According to G0W0@ωB97X-D3(BJ)//ωB97X-D3(BJ), gaseous AsMe2(NEtMe) (name: (ethylmethylamino)dimethylarsine) (remark: not checked against measurements) has a binding energy of occupied level 16 (counted from the highest, with levels of like energy grouped) of 21.9 eV, a binding energy of occupied level 17 (counted from the highest, with levels of like energy grouped) of 23.1 eV, a binding energy of occupied level 18 (counted from the highest, with levels of like energy grouped) of 23.8 eV and a binding energy of occupied level 19 (counted from the highest, with levels of like energy grouped) of 27.5 eV.